| Compound | Case | Functional | Remark | Adsorption energy before reaction (negative if bound) [eV] | Product energy referenced to the separated reactants [eV] |
|---|---|---|---|---|---|
| otherwise H-covered Si(110) | reaction H2Se(g) → SeH* + H* (dissociative adsorption) at two bonded surface atoms (bare Si and bare Si), 1.25 nm² cell | RPBE//r2SCAN+rVV10 | not checked against measurements | -0.25 | -2.15 |